DFT results

formula & case & method & remark & Q_Bader of Zn (ground state) [e] & Bader charge of Zn with the core hole (hole charge included) [e] \\
\hline
fluorinated wurtzite ZnO(10-10), with 11.9 F per nm² & surface Zn atom (bonded to 2 O and 2 F; 1.2 Å below the surface's top heavy atom; one of 4 alike) & r²SCAN on r²SCAN+rVV10 geometries & the surface is metastable, as it has a lower form & 1.39 & 1.99 \\
bare amorphous InGaZnO4 & surface Zn atom (bonded to 3 O, and to F of the adsorbate; 1.6 Å below the adsorbate-free surface's top heavy atom) beside intact adsorbed WF6, coverage 0.86 per nm² & r²SCAN on r²SCAN+rVV10 geometries & one small patch, and a learned potential made the glass; partly dissociated, with a bond stretched by over 18%; a bond of the surface opens & 1.38 & 1.98 \\